Calculated properties

HSE06-D3(BJ)//r2SCAN+rVV10 with a CCSD(T) cluster correction run on α-cristobalite SiO2(101) with 4.9 single silanols per nm², reaction O-NbF4* + H2O → O-NbF3(OH)* + HF (co-reactant's ligand exchange; following O-H* + NbF5 → O-NbF4* + HF; the grafted Nb is bonded to one O and one OH of the surface), 1.63 nm² cell (remark: not checked against measurements) finished: reactant adsorption energy (negative if bound) = -0.84 eV, ΔE_rxn (separated reactants → separated products) = 0.38 eV, energy of reaction with all products still adsorbed, relative to the isolated reactants = 0.01 eV, gaseous product desorption energy = 0.37 eV
optB88-vdW//rev-vdW-DF2 run on surface step Ni(CH2CHCH2)2* → Ni(CH2CHCH2)(CH2CCH2)* + H* on the Ni termination of δ-Ni2Si(100) (cell axes b < a < c) covered beforehand with 2.9 CH2CHCH2 per nm², 1.05 nm² cell (remark: the same calculation in rev-vdW-DF2 missed its lab check on clean surfaces' barriers; the layer rearranges into a higher form than its reference, and a lower one may exist; it binds differently on the clean surface) finished: coverage-induced shift of the transition-state energy from its clean-surface value, both relative to the gas phase = 2.35 eV
r2SCAN+rVV10 run on uncovered (111) face of aluminum, band of the rock of CH3 bonded to N (mixed with the antisymmetric deformation of CH3 bonded to N; the highest in wavenumber of 3 such; 4 modes per cell) at the reacting site after the step Hf(NMe2)4 → Hf(NMe2)3* + NMe2*, 1.1 nm² cell (remark: such values missed their lab check in r2SCAN+rVV10; the product may have lower forms) finished: ω_harm (intensity-weighted mean) = 1266 cm⁻¹
PBEsol on HSE06 geometries run on ZrHfO4 (space group Pc, monoclinic), W–La complex (W_Hf–La_Zr), polar orthorhombic phase, Hf and Zr in alternate (001) planes, charge -3, spin 1, about C1 symmetry, nucleus: W with 6 O at 2.07 to 2.29 Å and 1 Zr at 2.85 Å, part of the defect and with the most spin (remark: transition-metal guests' couplings missed their lab check; the orbital term is left out, and may be large; the isotropic part lacks core polarization) finished: ¹⁸³W anisotropic HFCC (A∥ − A_iso)/2 = -3.49 MHz
DFT (r2SCAN) run on MgO (space group Fm-3m), Cr on Mg's site, net spin 2 μB at charge +2 and 3 μB at charge +1 (remark: such energies were too low in their lab check) finished: vertical emission energy for recombination of a conduction band electron with the defect in charge state +2 = 4.40 eV, E_abs for hole photoemission to the valence band from q = +2 (vertical) = 1.29 eV
transition-state theory on rev-vdW-DF2//r2SCAN+rVV10 run on Ge(001)-(2×1), bare except at the reaction site, reaction SiH3* → SiH2* + H* (decomposition of an adsorbed fragment; the group's H moves to a surface Ge atom that is three or more bonds from its site, and its Si atom bonds to a surface Ge atom that is two bonds from its site) at the two atoms of one dimer (Ge-SiH3 and Sn-H), 2.56 nm² cell (remark: r2SCAN+rVV10 missed its lab check on barriers; a bare dimer is flat rather than buckled in some state; a spin crossing wasn't calculated; a structure isn't fully relaxed) finished: log10 of k in 1/s for the activated step at a temperature of 300 °C = 1.4, log10 of k in 1/s for the activated step at a temperature of 400 °C = 3.1, log10 of k in 1/s for the activated step at a temperature of 500 °C = 4.4
PBEsol ΔSCF on HSE06 geometries run on a-Al2O3/a-SiO2 stack, O atom (bonded to 3 Al at 1.76 to 1.82 Å; 2.6 Å from the defect's centre; 2.9 Å into the amorphous Al2O3 from the interface) at an O vacancy (charge 0; 5.2 Å into the amorphous Al2O3 from the interface) in a stack (remark: atoms' shifts narrowly missed their lab check; one small model of the interface) finished: change in the same atom's O 1s binding energy on introducing the defect = 0.04 eV, initial-state component of the O 1s CLS vs. the same atom in the defect-free cell = 0.28 eV, final-state (screening) contribution to the O 1s binding energy shift relative to the same atom in the defect-free structure = -0.24 eV
B3LYP-D4/C-PCM run on TS-1 of Si-Si bond breaking by the F⁻ anion in the silicon model cluster SiF3-Si(OH)3 in aqueous solution, 3 further explicit waters, etchant at 1 mol/L, associative path; at this point: Si-F forms finished: Si–Si distance to the leaving group = 2.346 Å, unsigned wavenumber of the imaginary mode = 50 cm⁻¹, length of the forming Si–F bond = 2.809 Å, entering group–reaction centre–leaving group angle = 75 deg
DFT (r2SCAN) run on MgZnO2 (Pmc21) with 6.25% of the Mg sites occupied by Nb (1.3×10²¹ cm⁻³), ordered alloy, periodic array of neutral dopants, at the undoped r2SCAN lattice, no spin-orbit coupling (remark: the same calculation in HSE06 missed its lab check) finished: Fermi level position above the VBM = 3.724 eV, blue shift of the absorption edge = 1.074 eV, electron conductivity effective mass = 0.515 mₑ, ω_p (unscreened) = 1.88 eV
RPBE//rev-vdW-DF2 run on SiCl4 on the CH2CHCH2-modified NiSi2(111) slab (silicon termination, initial CH2CHCH2 surface density 5.2 per nm²), 1.15 nm² cell (remark: the same calculation in rev-vdW-DF2 missed its lab check on clean surfaces; the surface itself rearranges; the layer has a lower arrangement that the search missed; the search may have missed a lower arrangement of the layer) finished: adsorption energy E_ads (negative = bound) = 0.56 eV, shift in adsorption energy vs. the clean surface (positive if weaker) = 0.33 eV
r2SCAN with HSE06 band edges run on B-Ta2O5 (space group C2/c, monoclinic), Fe incorporated on the Ta sublattice (Fe_Ta), in the growth that favours it most, with chemical potentials relative to the elements of -2.59 eV for Fe and -8.07 eV for Ta (remark: not checked against measurements) finished: formation energy at the VBM for charge state +1 = 1.87 eV, formation energy at the VBM for charge state 0 = 2.77 eV, formation energy at the VBM for charge state -1 = 4.39 eV, formation energy at the VBM for charge state -2 = 6.01 eV, formation energy at the VBM for charge state -3 = 9.84 eV, formation energy ΔE_f with the Fermi level at the center of the bandgap = 1.27 eV
harmonic transition-state theory on RPBE//rev-vdW-DF2 run on the reaction (CH3)2NNH2* → CH3N(CH2)NH2* + H* on Ru(0001) precovered with 1.9 (Cp) per nm², 1.59 nm² cell (remark: may be too fast, as any rise to the separated fragments isn't counted; the reactant is unbound in this method, so this means little) finished: log₁₀ of the forward rate constant k_f (s⁻¹) at 200 °C = 5.6, log₁₀ of the forward rate constant k_f (s⁻¹) at 300 °C = 6.8, log₁₀ of the forward rate constant k_f (s⁻¹) at 400 °C = 7.7
HSE06-D3(BJ)//r2SCAN+rVV10 run on Si0.5Ge0.5(100)-(2×1), with one H on each dimer atom, etch step (*Ge)(*Si)(*SiH)Ge(OH) + H2O(g) + H2O(g) → (*Ge)(*SiH)Ge(OH)2 + *SiH + H2O(g) (H2O breaking the Ge-Si back bond, with a second H2O as the proton's relay), at the Ge that starts bonded to O at 1.81, Si at 2.40, Si at 2.48 and Ge at 2.45 Å, whose 2.40 Å bond breaks, 1.22 nm² cell (remark: its k-points omit Γ, so the gap may be too wide; one random arrangement of the alloy) finished: calculated energy gap E_g of the thin slab with its surface states prior to the reaction = 2.04 eV, position of the slab's highest filled level prior to reaction, with the vacuum level set to zero = -5.27 eV, vacuum-referenced lowest unoccupied eigenvalue of the slab prior to the step = -3.23 eV, calculated gap between the highest occupied and lowest unoccupied levels of the thin slab at the TS, including surface states = 1.91 eV, calculated band gap E_g of the thin slab after reaction (surface states included, any gas-phase product removed) = 2.15 eV, highest occupied orbital energy ε_HOMO of the slab relative to E_vac (post-step, any volatile product removed) = -5.40 eV
r2SCAN with half a core hole run on a-In–Ga–Zn–O with cation ratio In:Ga:Zn = 2:3:1, O atom (neighbours Zn at 1.97 Å (which has 4 O), Zn at 2.05 Å (6 O), In at 2.08 Å (6 O), In at 2.09 Å (5 O)), defect-free, quenched sample 1, 1 eV broadening, energy scale calibrated to ZnO's measured peak (remark: not checked against measurements; a learned potential made the glass) finished: O K-edge absorption cross section at the 1st of 3 peaks = 1.13 Mb, cross section at the 2nd of 3 maxima in the O K-edge NEXAFS = 1.09 Mb, oxygen K-edge X-ray absorption cross section at peak 3 of 3 = 0.40 Mb
r2SCAN on HSE06 geometries run on m-HfO2, Ta–Mg complex (Ta_Hf–Mg_Hf), charge 0, spin 1/2, about C1 symmetry, nucleus: O with 2 Hf at 1.99 to 2.06 Å and 1 Mg at 2.01 Å, 2.77 Å from the atom with the most spin (remark: this charge is never the stable one; in a test radical the isotropic part was over 25% off the all-electron value) finished: ¹⁷O isotropic hyperfine coupling constant = -8.30 MHz, A_dip(¹⁷O) (A∥ = A_iso + 2A_dip) = -7.00 MHz
HSE06-D3(BJ)//r2SCAN+rVV10 run on (0001) face of 4H-SiC with one hydrogen atom bonded to every surface silicon atom, etch step (*C)3Si• + PF5(g) → (*C)3SiF + PF4(g) (the dangling bond taking F from PF5), 0.98 nm² cell (remark: on the hexagonally stacked one of this polytype's two terraces) finished: E_LUMO of the reacted slab (E_vac = 0, any gas product removed) = -3.29 eV
PBEsol ΔSCF on r2SCAN+rVV10 geometries run on uncovered, distorted (100) face of TaN in its cubic phase, C atom (bonded to 2 H, C and Al) of intact adsorbed AlEt3, coverage 0.65 per nm² (remark: not checked against measurements; the thin slab distorts; the surface is metastable, as it has a lower form; the slab is probably too thin, so it may be 0.4 eV off; the hole is probably overscreened in this small cell) finished: core-level C 1s binding-energy shift (relative to C bonded to 2 H, C and Al in gaseous AlEt3, after adding the adsorbate-free surface's work function) = -1.50 eV
DFT (r2SCAN) run on In-Ga-O in the amorphous phase (In:Ga at. ratio 1:5), In atom (bonded to 5 O; 3.81 Å from the defect) at an O vacancy (charge 0; the missing O was bonded to 2 In and 2 Ga; nearest metals Ga at 1.0 Å, Ga at 2.2 Å, In at 2.2 Å, In at 2.8 Å and Ga at 3.2 Å) (remark: not checked against measurements; a learned potential made the glass; with the core hole its sign may differ) finished: In 1s binding energy shift without final-state effects, relative to the In average in the defect-free film = -0.45 eV, defect-induced initial-state shift in the In 1s binding energy of the same atom = 0.14 eV
PBE0-D4//rev-vdW-DF2 run on solid Ti2(dmae)4(C2H4O2)2 (C2H4O2 has SMILES [O-]CC[O-]), molecular crystal, space group P-1, 1 formula unit per primitive cell (remark: the same calculation in rev-vdW-DF2 missed its lab check on differences between like compounds; melting and decomposition are ignored; this method overstates metal-organics' vapor pressures, on average over tenfold) finished: decimal logarithm of the saturated vapour pressure in Pa at 25 °C = -4.5, decimal logarithm of the saturated vapour pressure in Pa at 175 °C = 2.7, decimal logarithm of the saturated vapour pressure in Pa at 225 °C = 4.2, decimal logarithm of the saturated vapour pressure in Pa at 275 °C = 5.5, solid–vapour equilibrium temperature at 1 Torr = 430 K
hybrid DFT (HSE06) run on Ge, substitutional Mn atom (Mn_Ge), at the measured lattice, charge -1, spin 2, about Cs symmetry, nucleus: Ge with 3 Ge at 2.42 to 2.46 Å and 1 Mn at 2.46 Å, 2.46 Å from the atom with the most spin, mean of 2 alike (remark: the isotropic part lacks core polarization) finished: ⁷³Ge Fermi contact hyperfine interaction = 6.86 MHz, anisotropic ⁷³Ge hyperfine coupling constant b (A∥ = a + 2b) = 0.84 MHz
DFT (r2SCAN) run on cubic Sc2O3 (space group Ia-3), Al on Sc's site next to Zr on Sc's site, charge -1, on the Sc site with 6 O at 2.12 Å and the Sc site with 6 O at 2.08 to 2.16 Å (remark: such values missed their lab check) finished: initial-state shift in O 1s core-electron binding energy (ΔCEBE) from its perfect-crystal value, for a single atom 1.2 Å from the defect center = -0.20 eV, initial-state shift in O 1s core-electron binding energy (ΔCEBE) from its perfect-crystal value, for a single atom 1.4 Å from the defect center = -0.20 eV, initial-state shift in O 1s core-electron binding energy (ΔCEBE) from its perfect-crystal value, for a single atom 2.4 Å from the defect center = -0.32 eV, initial-state shift in O 1s core-electron binding energy (ΔCEBE) from its perfect-crystal value, for a single atom 2.6 Å from the defect center = -0.32 eV, initial-state O 1s core-level binding-energy shift relative to the perfect crystal, averaged over 2 atoms 2.8 Å from the defect center = 0.11 eV, initial-state shift in O 1s core-electron binding energy (ΔCEBE) from its perfect-crystal value, for a single atom 3.2 Å from the defect center = -0.24 eV
r2SCAN on HSE06 geometries run on AlN, H–Y complex (H_i–Y_Al), charge 0, spin 1/2, about Cs symmetry, nucleus: N with 4 Al at 1.88 to 1.91 Å, 2.27 Å from the atom with the most spin (remark: this charge is never the stable one; in a test radical the isotropic part was over 25% off the all-electron value) finished: ¹⁴N isotropic hyperfine coupling constant = 12.2 MHz, ¹⁴N anisotropic hyperfine constant b (A∥ = a + 2b) = 4.06 MHz
DFT (r2SCAN) run on Si dangling bond (backed by two Si and one Ge) with added F near the interface of SiO2 on Si0.5Ge0.5(001) strained to Si, 0.8 Å into the Si0.5Ge0.5 from interface 2 (remark: one site in one model; shallow levels aren't counted; a lower structure may be missing) finished: charge state stable throughout the band gap of Si0.5Ge0.5 = 0.00 e
DFT (r2SCAN) run on a-In–Ga–Zn–O with cation ratio In:Ga:Zn = 1:4:1, O atom (bonded to 3 Ga; 3.55 Å from the defect) at an O vacancy (charge +2; the missing O was bonded to 2 Ga and 1 Zn; nearest metals Ga at 2.2 Å, Zn at 2.5 Å, Ga at 2.9 Å, Ga at 3.0 Å and Ga at 3.2 Å) (remark: such values missed their lab check; a learned potential made the glass; includes a lasting rearrangement of the glass) finished: ¹⁷O quadrupole coupling constant (C_Q) = 5.54 MHz, asymmetry parameter of the nuclear quadrupole interaction = 0.07